Task: estimate the r²SCAN result for L12 Ni₃Ge.
Answer: cell volume per atom 11 Å3/atom